## pyrite cobalt disulphide
r²SCAN results
magnetic moment per atom: 0.33 μ_B/atom
observed: saturation moment per atom = 0.27 μB (pyrite)

## molybdenum (Im-3m), (001) surface plane, t_film = 9.5 Å
PBE results
average nearest-neighbor distance: 2.649 Å
separation of the film's two opposite outermost atomic planes: 7.585 Å
shortest interatomic distance: 2.624 Å

## TlAg3 (Fm-3m)
MACE-MPA-0 (machine-learned potential) results
volume: 20.0 A^3/atom

## BaHgO2 (R-3m), (11-20) surface, 4.2 Å film
PBE results
average nearest-neighbor distance: 2.106 Å
separation of the film's two opposite outermost atomic planes: 1.886 Å
shortest interatomic distance: 1.965 Å

## TiAu, slab cut parallel to the (110) plane, approx. thickness 7 Å, Pd instead of the outermost Au
PBEsol results
average nearest-neighbor distance: 2.609 Å
thickness between the outermost atoms: 5.614 Å
nearest-neighbor distance between a substituted site and the rest of the film: 2.534 Å

## Zr2SiGe (Pmn21)
PBEsol results
density of states within about 0.2 eV of the Fermi energy: 0.237 states/eV per atom

## TaMoS4 (P-6m2), -1.2% biaxial strain in the (0001) plane
r2SCAN+rVV10 results
density of states within about 0.4 eV of the Fermi energy: 0.318 states/eV per atom

## 2H-tungsten(IV) telluride, free-standing 2D crystal, N = 4 layers
rev-vdW-DF2 results
ionization potential (IP): 4.88 eV

## InGa3TeSe3 (P3m1), neutral Ga interstitial, under -2.4% of biaxial strain in the (0001) plane (on the ordered crystal's own axes), 32-atom cell
PBE+D3(BJ) results
largest displacement of a host atom: 0.290 Å

## HfWO4 (P21)
PBEsol results
remark: without LO-TO splitting
ω_max(Γ): 758 cm-1

## TiMo6 (C2/m)
PBEsol results
Debye temperature from elastic constants: 443.5 K

## Pt2SSe3 (Cm), neutral S on the Pt site (next to 2 S and 4 Se), 36-atom cell, μi = μi(pure element)
PBE+D3(BJ) results
defect formation enthalpy ΔHf: 1.66 eV

## LiLaBi2 (P4/nmm), (100) surface plane, t_film = 9.1 Å
PBEsol results
WF: 3.76 eV

## CoNiAl2 (P21), (100) surface, 4.6 Å film
PBEsol results
density of states within about 0.2 eV of the Fermi energy: 0.834 states/eV per atom

## MoNbN2 (P-6m2), neutral Nb on the Mo site, 36 atoms/cell
WC results
density of states within about 0.4 eV of the Fermi energy: 0.421 states/eV per atom

## Hf3TiC4 (Pm-3m), N substituting for C (next to 4 Hf and 2 Ti), 1 in 16
r²SCAN results
a: 4.567 Å
average bond length at the dopant site (6 nearest neighbors): 2.293 Å
relative change in volume per atom: -0.387 %